First-principles data

Q: What does HSE06 hybrid DFT give for Ru_i in silicon (Si) (charge +1, spin 1/2, about D2d symmetry, nucleus: Si with 4 Si at 2.35 to 2.37 Å, 4.51 Å from the atom with the most spin, mean of 8 alike) (remark: the isotropic part lacks core polarization)?
A: The weakest principal silicon-29 hyperfine coupling is -4.18 MHz, the intermediate-magnitude principal value of the ²⁹Si hyperfine tensor is -4.52 MHz and the largest-magnitude principal value of the ²⁹Si hyperfine tensor is -5.28 MHz.

Task: estimate the HSE06 hybrid DFT result for interstitial C in 4H-SiC (P63mc) (4H polytype, charge 0, spin 1, about Cs symmetry, nucleus: Si with 4 C at 1.78 to 1.88 Å, 1.78 Å from the atom with the most spin, mean of 2 alike) (remark: the isotropic part lacks core polarization).
Answer: weakest principal silicon-29 hyperfine coupling -38.1 MHz, intermediate-magnitude principal value of the ²⁹Si hyperfine tensor -38.5 MHz and largest-magnitude principal value of the ²⁹Si hyperfine tensor -50.2 MHz

Q: What does HSE06 hybrid DFT give for the H_i–Ti_Si center in β-silicon nitride (P6_3/m) (charge 0, spin 1/2, about Cs symmetry, nucleus: Si with 4 N at 1.67 to 1.75 Å, 3.02 Å from the atom with the most spin, mean of 2 alike) (remark: the isotropic part lacks core polarization)?
A: The weakest principal silicon-29 hyperfine coupling is -12.8 MHz, the intermediate-magnitude principal value of the ²⁹Si hyperfine tensor is -13.3 MHz and the largest-magnitude principal value of the ²⁹Si hyperfine tensor is -16.8 MHz.